When ordered Na0.5Li0.5S in P-6m2 is calculated with RPA@r2SCAN, the formation energy is -1.06 eV/atom. When the zirconium indium carbide Zr2InC in R3m is calculated with BEEF-vdW, the formation energy is -0.71 eV/atom. We ran PBEsol on CdPb4Se2Te3 in R3m and found that its formation energy is -0.41 eV/atom. We ran PBEsol on ordered Ta0.25Nb0.75AsP in P1 and found that its formation energy is -0.67 eV/atom. When ordered Ca2IrIn0.5Ga0.5N in I4/mmm is calculated with MACE-MPA-0 (machine-learned potential), the formation energy is -0.55 eV/atom. We ran SCAN on intermetallic MgPtCu2 in P4/mmm and found that its formation energy is -0.47 eV/atom. When the lithium osmium chloride Li2OsCl6 in R-3 is calculated with rVV10, the formation energy is -1.26 eV/atom. When intermetallic MgNi2Ga in P4/mmm is calculated with WC, the formation energy is -0.33 eV/atom. We ran r2SCAN on TaLaN2S in P4mm and found that its formation energy is -1.73 eV/atom. We ran PBEsol on Ca5Mg in P-6m2 and found that its formation energy is 0.03 eV/atom. We ran SevenNet-0 (machine-learned potential) on Na2Cu2ZrO4 in C2/m and found that its formation energy is -1.77 eV/atom. We ran RPA@r2SCAN on WC-type ZrS in P-6m2 and found that its formation energy is -1.91 eV/atom. When Al5In2As4Sb3 in R3m is calculated with PBEsol, the formation energy is -0.21 eV/atom. When intermetallic YCuSn in P4/nmm is calculated with PBEsol, the formation energy is -0.63 eV/atom. We ran LDA on TlSbTe2 in R3m and found that its formation energy is -0.18 eV/atom. We ran PBEsol on TaRuCN in Amm2 and found that its formation energy is -0.23 eV/atom. When SnTeS4 in P2/m is calculated with r2SCAN+rVV10, the formation energy is -0.26 eV/atom. We ran RPA@r2SCAN on MgCN2 in P6_3/mmc and found that its formation energy is -0.68 eV/atom. In the lab, MgCN2 (R-3m) shows a formation enthalpy of -60.3 kcal/mol, or -0.654 eV/atom (298 K). When ordered Y2Mg0.5Zn0.5 in P4/mmm is calculated with LDA, the formation energy is -0.13 eV/atom. When SrCaLa2Pd4As4 in C2/m is calculated with r2SCAN+SOC (remark: doubtful: it includes the strain energy of another functional's geometry), the formation energy is -1.25 eV/atom. We ran r2SCAN on MgSnO3 in Cmcm and found that its formation energy is -2.20 eV/atom. When intermetallic TaPtAl in Imma is calculated with r2SCAN, the formation energy is -0.74 eV/atom. We ran HSE06 on ordered In0.25Ga0.75P in Pmm2 (remark: doubtful: it includes the strain energy of another functional's geometry) and found that its formation energy is -0.45 eV/atom. When ordered AlP0.2As0.4Sb0.4 in Imm2 is calculated with PET-OMat-S (machine-learned potential), the formation energy is -0.35 eV/atom.